Computed values

Task: estimate the DFT (r2SCAN) result for the Σ51 [1-10](117) symmetric tilt boundary in a bicrystal of fcc rhodium.
Answer: radius of the largest interstitial hole, to the nearest nucleus 2.03 Å